Simulation summary

DD-PBE0 on HSE06 geometries gives the vacancy–Ti complex (V_Si–Ti_Si) in 4H-carborundum (4H polytype, charge -3, spin 1/2, on the hexagonal site of Si and the quasi-cubic site of Si, about C1 symmetry, nucleus: C with 3 Si at 1.83 Å, with the most spin) an isotropic ¹³C hyperfine coupling a of 114 MHz, an axial ¹³C hyperfine coupling b (A∥ = a + 2b) of 58.2 MHz and a net spin on the atom (in its Voronoi cell) of 0.657 electrons.
PBE0-D3(BJ)//ωB97X-D3(BJ) predicts that the gas-phase ion-pair dissociation e⁻ + TiCl₄ → TiCl₃⁺ + Cl⁻ + e⁻ (remark: not checked against measurements) has a thermochemical threshold energy at 0 K of 9.25 eV.
harmonic transition-state theory on r2SCAN+rVV10//rev-vdW-DF2 gives MoO₂(NH₃)Br₂(ad) → MoO₂(NH₂)Br₂(ad) + H(ad) on β-Mo₂N(001) (Mo/N-terminated) (remark: the same calculation in rev-vdW-DF2 missed its lab check on barriers; a much lower path may exist) a log10 of the forward rate constant in s⁻¹ (200 °C) of -8.1, a log10 of the forward rate constant in s⁻¹ (300 °C) of -4.5, a log10 of the forward rate constant in s⁻¹ (400 °C) of -1.9 and a log10 of the backward rate constant in s⁻¹ (300 °C, per site at unit coverages) of -3.2.
transition-state theory on r2SCAN+rVV10 (no better than guessing on published processes) gives the initial uptake of pentakis(dimethylamido)tantalum after the inhibitor (dimethylamino)trimethylsilane (100 Pa; a full layer wherever it stays) on bare Cu(111) vs. a-SiO₂ (4.1 OH/nm²) (precursor partial pressure 10 Pa) (remark: this method missed its lab check on sticking probabilities; first steps on ideal surfaces, not a film's selectivity; one patch of a glass that a learned potential made; the slab has a lower form; this approach missed its lab check on selectivity; uptake on Cu(111) may be too high; uptake on SiO2 may be too high) a log10 of the uptake rate on Cu(111) over that on SiO2 (150 °C) of 39.3 and a log10 of the uptake rate on Cu(111) over that on SiO2 (250 °C) of 33.4.
HSE06 + Boltzmann transport with a constant mean free path predicts that SnCa₂Ge₂ in P4/mbm (r2SCAN-relaxed structure) (remark: not checked against measurements) has a transverse orbital magnetoresistance Δρ/ρ (averaged over three axes, with field times mean free path at 100 T nm) of 2.0 %, a transverse orbital magnetoresistance Δρ/ρ (averaged over three axes, with field times mean free path at 1000 T nm) of 44 %, a longitudinal orbital magnetoresistance Δρ/ρ (averaged over three axes, with field times mean free path at 100 T nm) of 0.67 % and a longitudinal orbital magnetoresistance Δρ/ρ (averaged over three axes, with field times mean free path at 1000 T nm) of 14 %.
r2SCAN+rVV10 gives tricarbonyl(trimethylenemethane)ruthenium adsorbed on a full inhibitor layer of (dimethylamino)trimethylsilane (bound by SiMe3(NMe2) + H* → SiC3H9* + C2H7N; 2.7 per nm²), less one molecule per cell, on model native oxide of Mo: a-MoO₃, 4.1 OH nm⁻² (in-plane cell area 1.46 nm²) (remark: not checked against measurements; a structure isn't fully relaxed; one patch of a glass that a learned potential made) a molecular adsorption energy (negative if bound) of -0.90 eV.
r2SCAN-D4//ωB97X-D3(BJ) gives the gas-phase dissociative ionization e⁻ + SiH2=NH → SiH2 + NH⁺ + 2 e⁻ (parent molecule: silanimine) (remark: not checked against measurements; a ground state's spin is unsure) a thermochemical threshold energy at 0 K of 18.34 eV.
TASK on r2SCAN geometries predicts that 1.0×10²¹ cm⁻³ N-doped SiC (polytype 4H, P63mc, C-site dopant fraction 2.08%) (neutral dopants periodically arranged on quasi-cubic sites (4 Si neighbors, symmetry 3m), undoped lattice constants from r2SCAN, SOC omitted) (remark: not checked against measurements; another form is close in energy, and other methods may prefer it) has a band velocity relative to the undoped band's (corrected for the array's band folding, at the Fermi surface) of 1.05, a spectral weight kept by the unfolded band (at the Fermi surface) of 95 %, a share of the band on N (at the Fermi surface) of 3.0 % and a share of the band on the replaced atom before doping (at the Fermi surface) of 1.0 %.
ωB97X-D3(BJ) gives the reactant complex of the gas-phase protolysis MoH2Cp2 + HCl → MoHCp2Cl + H2 (S = 0) an entropy at 298 K and 1 bar relative to the separated reactants of -126.9 J/(mol K) and a total Hirshfeld charge on the first reactant's atoms of 0.10 e.
ωB97M-V/SMD//B3LYP-D4 with no outer waters gives the aqueous conversion of [Co(C2H4NO2)(H2O)4]⁺ (octahedral, quartet, ligand bound by 1 amine N and 1 carboxyl O) to [Co(C2H4NO2)(H2O)5]⁺ (octahedral, quartet, ligand bound by 1 carboxyl O) (balanced by liquid water; ligand, in any protonation state: glycinate) (remark: not checked against measurements) a standard Gibbs energy change at 25 °C of 40.9 kJ/mol.
r2SCAN+rVV10//rev-vdW-DF2 gives the surface reaction SiOH* → OH* + Si* on the Si-terminated Mo₅Si₃(110) surface (remark: the same calculation in rev-vdW-DF2 missed its lab check) an activation barrier from the adsorbed reactant of 1.20 eV.
ωB97M-V//ωB97X-D3(BJ) gives gaseous MoCp2F (name: bis(cyclopentadienyl)fluoromolybdenum) a Mo 4d share of the extra electron's orbital in the relaxed anion of 60 %, a C 2p share of the extra electron's orbital in the relaxed anion of 32 %, a F 2p share of the extra electron's orbital in the relaxed anion of 5 % and a root-mean-square radius of the extra electron's orbital in the relaxed anion of 1.8 Å.
r2SCAN+rVV10 gives a surface Cu atom (bonded to 9 Cu, and to Cl and Si of the adsorbate; 0.1 Å above the adsorbate-free surface's top heavy atom) beside reacted SiMe2Cl2 (split into C2H6ClSi (on Cu) and Cl (on Cu)) on clean Cu(111) surface (1.14 nm⁻² coverage) (remark: other products may be lower) a shortest bond length Cu-Cu of 2.51 Å, a longest bond length Cu-Cu of 2.58 Å, a bond length Cu-Cl (to the adsorbate) of 2.54 Å and a bond length Cu-Si (to the adsorbate) of 2.71 Å.
scalar-relativistic CCSD(T) predicts that an isolated system of one neutral manganese atom and one neutral rubidium atom (lowest-lying state found, central collision (b = 0), energy in the centre-of-mass frame) (remark: not checked against measurements) has a distance of closest approach (at 1 eV) of 2.727 Å, a distance of closest approach (at 30 eV) of 1.336 Å, a distance of closest approach (at 100 eV) of 1.041 Å, a distance of closest approach (at 300 eV) of 0.806 Å, a distance of closest approach (at 1000 eV) of 0.574 Å and a distance of closest approach (at 3000 eV) of 0.3964 Å.
harmonic transition-state theory on optB88-vdW//rev-vdW-DF2 gives the reaction SiF3* → SiF2* + F* on Si-terminated TaSi2(10-12) (remark: the same calculation in rev-vdW-DF2 missed its lab check on barriers; a lower minimum than the products' lies just after the saddle) a log10 of the backward rate constant in s⁻¹ (300 °C, per site at unit coverages) of 13.1.
r2SCAN predicts that Ta at the Σ11 (113)[11̄0] symmetric tilt grain boundary in fcc Rh (number of solute atoms per unit GB area = 1.19 nm⁻²) (remark: this method missed its lab check; the solute's site lies off the boundary plane) has a segregation energy from its most stable site in bulk Rh (negative if bound) (most stable site) of -0.02 eV.
r2SCAN+rVV10 gives the etch step (*Si)SiHCl2 + HF(g) + H2O(g) → *SiH + H2O(g) + SiHCl2F(g) (HF breaking the last Si-Si back bond, with H2O as the proton's relay) on (111) surface of silicon with every outermost atom terminated by a single hydrogen atom (A_cell = 1.15 nm²) a zero-point correction to the activation barrier (from the adsorbed state) of -0.08 eV, a zero-point correction to the transition-state energy (relative to the separated reactants) of 0.07 eV, a zero-point correction to the co-adsorption energy of both molecules before reaction of 0.15 eV and a zero-point correction to the reaction energy (from the separated reactants to the separated products) of 0.02 eV.
r2SCAN on r2SCAN+rVV10 geometries predicts that a surface O atom (bonded to H and Ga, and to W of the adsorbate; donating an H bond to O; 1.4 Å below the adsorbate-free surface's top heavy atom) beside the adsorbed product of the step O-H* + WF6 → O-WF5* + HF on am-InGaZnO₄ with a surface OH concentration of 6.9 per nm² (0.86 nm⁻² coverage) (remark: one small patch, and a learned potential made the glass; the surface is metastable, as it has a lower form; the product may have lower forms) has a Bader charge of O (ground state) of -1.27 e and a Bader charge of O (with the core hole, counting its charge) of -0.83 e.
r2SCAN+rVV10//rev-vdW-DF2 predicts that Pd₂N in Pnnm (remark: not checked against measurements; counts from a falsely ferromagnetic state of an element; has imaginary modes) has a harmonic free energy of formation at 200 °C (from solid Pd and N2 gas at 1 bar) of 0.660 eV/atom, a harmonic free energy of formation at 300 °C (from solid Pd and N2 gas at 1 bar) of 0.677 eV/atom and a harmonic free energy of formation at 400 °C (from solid Pd and N2 gas at 1 bar) of 0.694 eV/atom.
HSE06 predicts that Ga_Hf near the a-HfO₂/a-InGaZn₄O₇ interface (d = 6.1 Å from interface 1 into a-HfO₂, local coordination 7 × O) (remark: one site in one model; shallow levels aren't counted; includes a wider rearrangement of the stack) has a stable charge with the Fermi level at the VBM of amorphous InGaZn4O7 of 1 e and a stable charge with the Fermi level at the CBM of amorphous InGaZn4O7 of -1 e.
r2SCAN-D4//ωB97X-D3(BJ) predicts that the reaction WOCl₄(C₂H₄)(g) + e⁻ → WCl₄(C₂H₄)⁻(g) + O(g) (remark: not checked against measurements) has a thermochemical threshold energy at 0 K of 2.85 eV.
ωB97M-V/SMD//B3LYP-D4 with 12 explicit outer waters and a learned potential's vibrations predicts that the aqueous conversion of [PbF2(H2O)] (trigonal pyramidal, singlet) to [PbF2(H2O)2] (seesaw, singlet) (liquid water as the balancing species) (remark: not checked against measurements; unsure by about 10 kJ/mol) has a standard Gibbs energy change at 25 °C of 12.0 kJ/mol.
rev-vdW-DF2 gives an ordered monolayer of the thiol C11H22S (R-SH → RS* + H*, R = undec-10-enyl, H* on a surface anion) on bare m-WO₃(001) surface (surface density 3.69 molecules per nm², 2 in each cell) (remark: this kind of calculation missed its lab check; such changes were mostly too negative; protons moved, so the layer isn't quite the equation's product) a change in work function on coating (the step in the vacuum level, with no band bending) of -1.71 eV.
CCSD(T)//ωB97X-D3(BJ) predicts that the polar dissociation of an isolated Ru(OH)₄ molecule to Ru(OH)₃⁺ and OH⁻ by electron impact (remark: not checked against measurements) has a thermochemical threshold energy at 0 K of 9.65 eV.